DFT results

TlSr2IO6 (R3)
functional: r2SCAN meta-GGA
m* of holes parallel to the (001) plane: 8.0 m₀
mh* (∥ c): 3.4 m₀